Formula; Symmetry; Theory; Remark; net spin moment [μB per atom]
VMnBO4; Pnma; r2SCAN+U; the magnetic order is undecided; 0.00
Pa2Ni3O8; C2/m; r2SCAN+U; -; 0.00